First-principles data

Formula & Case & Method & Remark & Result \\
\hline
the reaction Ru(CH3)Cl3* → RuCl3* + CH3* on Ru(0001) & - & harmonic transition-state theory on RPBE//rev-vdW-DF2 & further bonds break past the saddle & log10 of the forward rate coefficient in s⁻¹ at 200 °C 7.8; log10 of the forward rate coefficient in s⁻¹ at 300 °C 8.7; log10 of the forward rate coefficient in s⁻¹ at 400 °C 9.4; log₁₀(k_−1/s⁻¹), reverse step, per site with θ = 1 for each reacting adsorbate, T = 300 °C 7.9 \\
the reaction SiI* → I* + Si* on Mo(110) precovered with 16.9 Si per nm² & 1.12 nm² cell & harmonic transition-state theory on RPBE//rev-vdW-DF2 & the surface itself rearranges; the barrier may be too high, as the path starts above the reactants' lowest state; the saddle has no imaginary mode on a rigid slab & log10 of the forward rate coefficient in s⁻¹ at 200 °C 7.9; log10 of the forward rate coefficient in s⁻¹ at 300 °C 8.8; log10 of the forward rate coefficient in s⁻¹ at 400 °C 9.4 \\